Calculated properties

Q: What does vdW-DF3-opt2 give for Te in Pm-3m (at 3 GPa)?
A: The density of states within about 0.2 eV of the Fermi level is 0.528 states/eV per atom and the mean Fermi velocity is 16.43 10⁵ m/s.

Task: estimate the DFT (PBEsol) result for YZrFeGe2 in C2/m.
Answer: density of states within about 0.2 eV of the Fermi level 0.702 states/eV per atom

Q: What does DFT (r2SCAN) give for CdSnN2 in I41/amd?
A: The density of states within about 0.2 eV of the Fermi level is 0.048 states/eV per atom, the shear modulus (Hill average) is 78.28 GPa, the Young's modulus (Hill average) is 201.3 GPa, the elastic constant C11 is 252.3 GPa, the elastic constant C12 is 143.5 GPa and the elastic constant C13 is 112.1 GPa.

Task: estimate the DFT (PBEsol) result for TiMoCo6 in P-6m2.
Answer: density of states within about 0.2 eV of the Fermi level 0.919 states/eV per atom

Q: What does hybrid DFT (HSE06) give for CoAg2Cu2Al5 in Cm?
A: The density of states within about 0.2 eV of the Fermi level is 0.216 states/eV per atom.

Q: What does r2SCAN-L give for CaInSn in P63/mmc (remark: doubtful)?
A: The density of states within about 0.2 eV of the Fermi level is 0.338 states/eV per atom.

Task: estimate the PBEsol+SOC result for TaW2Al in Fm-3m (keeping the TaW2Cu lattice).
Answer: density of states within about 0.2 eV of the Fermi level 0.861 states/eV per atom

Task: estimate the revTPSS result for CoSi2 in I4/mcm.
Answer: density of states within about 0.2 eV of the Fermi level 0.344 states/eV per atom

Q: What does DFT (PBEsol) give for MnCuZn6 in P4/mmm ((001) in-plane biaxial strain of +3%, no out-of-plane cell relaxation)?
A: The density of states within about 0.2 eV of the Fermi level is 0.341 states/eV per atom, the spin polarisation near the Fermi level is -25.26 %, the largest spin moment on one atom is 3.142 μB and the mean in-plane stress, positive in tension is 6.042 GPa.

Q: What does vdW-DF-C09 give for BaPdPb3 in I4mm (remark: doubtful)?
A: The density of states within about 0.2 eV of the Fermi level is 0.368 states/eV per atom.

Task: estimate the LDA (VWN) result for VCu in P4/mmm (keeping the VPt lattice).
Answer: density of states within about 0.2 eV of the Fermi level 1.374 states/eV per atom and mean Fermi velocity 3.174 10⁵ m/s

Q: What does optB88-vdW give for PbO2 in I41/amd (+1% (100) biaxial strain)?
A: The density of states within about 0.2 eV of the Fermi level is 0.523 states/eV per atom.

Q: What does DFT (PBEsol) give for GdNiMg4Ge2 in R-3m?
A: The density of states within about 0.2 eV of the Fermi level is 0.397 states/eV per atom, the spin polarisation near the Fermi level is 2.60 % and the largest spin moment on one atom is 6.783 μB.

Task: estimate the SCAN result for RhAgCuAl5 in P3m1.
Answer: density of states within about 0.2 eV of the Fermi level 0.327 states/eV per atom

Q: What does MS-PBEl give for CoAg2PdIn2 in P3m1?
A: The density of states within about 0.2 eV of the Fermi level is 0.294 states/eV per atom, the spin polarisation near the Fermi level is -7.87 % and the largest spin moment on one atom is 1.852 μB.

Q: What does DFT (PBEsol) give for Lu2NiIrAl4 in Amm2 (+1.5% (010) biaxial strain)?
A: The density of states within about 0.2 eV of the Fermi level is 0.524 states/eV per atom, the energy relative to the unstrained cell is 3.523 meV/atom and the mean in-plane stress, positive in tension is 2.165 GPa.

Task: estimate the WC result for LiVC2O6 in R-3.
Answer: density of states within about 0.2 eV of the Fermi level 0.477 states/eV per atom, spin polarisation near the Fermi level 100 % and largest spin moment on one atom 1.802 μB

Task: estimate the rev-vdW-DF2 result for SnPtS3Te in P3m1 (uniaxially strained by -0.8% along [11-20]).
Answer: density of states within about 0.2 eV of the Fermi level 0.403 states/eV per atom, energy relative to the unstrained cell 0.296 meV/atom and uniaxial stress, positive in tension -0.594 GPa

Task: estimate the hybrid DFT (HSE06) result for NaCl-type InTe (uniaxially strained by +1.2% along [111]).
Answer: density of states within about 0.2 eV of the Fermi level 0.440 states/eV per atom and mean Fermi velocity 10.41 10⁵ m/s

Task: estimate the DFT (PBEsol) result for HfNiGa2 in Cmcm.
Answer: density of states within about 0.2 eV of the Fermi level 0.449 states/eV per atom, shear modulus (Hill average) 76.40 GPa, Young's modulus (Hill average) 196.2 GPa, Poisson's ratio (Hill average) 0.284, longitudinal speed of sound in a polycrystal 4.900 km/s and transverse speed of sound in a polycrystal 2.689 km/s

Task: estimate the DFT (PBEsol) result for ScHf3C2Se2 in P3m1 (keeping the ScHf3C2S2 lattice).
Answer: density of states within about 0.2 eV of the Fermi level 0.295 states/eV per atom

Q: What does r2SCAN+SOC give for BaAl2SnO6 in P4/mmm?
A: The density of states within about 0.2 eV of the Fermi level is 0.131 states/eV per atom.

Q: What does vdW-DF-C09 give for BaCu2InSe3S in Cm (uniaxially strained by -3% along [010])?
A: The density of states within about 0.2 eV of the Fermi level is 0.409 states/eV per atom.

Task: estimate the DFT (LDA) result for BaCdPt in P4/nmm (remark: doubtful).
Answer: density of states within about 0.2 eV of the Fermi level 0.312 states/eV per atom

Task: estimate the DFT (LDA) result for TiWSe4 in P2/m.
Answer: density of states within about 0.2 eV of the Fermi level 0.584 states/eV per atom

Q: What does BLYP give for Ti5Cu4Al in P4/mmm?
A: The density of states within about 0.2 eV of the Fermi level is 1.245 states/eV per atom.

Q: What does DFT (r2SCAN) give for SrMg2Pd in Cmcm (remark: doubtful: the k-mesh, or the interpolation on it, may be too coarse)?
A: The density of states within about 0.2 eV of the Fermi level is 0.599 states/eV per atom.

Q: What does DFT (r2SCAN) give for Ru7Ni3 in C2/m?
A: The density of states within about 0.2 eV of the Fermi level is 1.164 states/eV per atom.

Q: What does LDA (VWN) give for Sn2GeTe6 in P-3m1?
A: The density of states within about 0.2 eV of the Fermi level is 0.624 states/eV per atom.

Q: What does vdW-DF3-opt2 give for θ-TaN in P-6m2?
A: The density of states within about 0.2 eV of the Fermi level is 0.034 states/eV per atom.

Q: What does DFT (LDA) give for Y2ZnSi in P4/mmm (remark: doubtful)?
A: The density of states within about 0.2 eV of the Fermi level is 0.473 states/eV per atom.

Task: estimate the hybrid DFT (HSE06) result for CoPt5Zn4 in P4/mmm (-0.5% biaxial strain in the (001) plane).
Answer: density of states within about 0.2 eV of the Fermi level 0.221 states/eV per atom, spin polarisation near the Fermi level -5.49 % and largest spin moment on one atom 2.457 μB